Computed values

GaSbTe2 in R-3m by r2SCAN+rVV10 → permittivity at 633 nm (ε1) -25, permittivity at 633 nm (ε2) 24